Computed values

r²SCAN (Freysoldt) run on F (CN = 3) neighboring Ti in a polar HfO2 host with Δμ(O) set to −4.5 eV finished: thermal ionization energy of the first trapped electron = 2.10 eV, E_rel (first electron) = 0.876 eV, Eb = 0.0635 eV
r2SCAN run on YHf4Bi (space group Cmcm) (remark: the magnetic order is undecided) finished: net spin moment = 0.08 μB/atom